First-principles data

Formula	Symmetry	System	Theory	Remark	Y 3d BE shift referenced to the yttrium-on-hafnium defect with charge -1 [eV]	Initial-state term of ΔEB(Y 3d) (reference: Y on the Hf site, defect charge -1) [eV]	Final-state contribution to the Y 3d core-level shift relative to Y on the Hf site in charge state -1 [eV]
ordered Hf0.5Zr0.5O2	Pc	substitutional N on the O site next to substitutional Y on the Hf site, polar orthorhombic phase, Hf and Zr in alternate (001) planes, charge 0, on the O site with 2 Zr at 2.04 to 2.16 Å and 1 Hf at 2.13 Å, atom: Y with 7 O at 2.17 to 3.02 Å and 1 N at 2.40 Å, part of the defect	r2SCAN ΔSCF	such values missed their lab check, which had only other elements	0.16	0.23	-0.07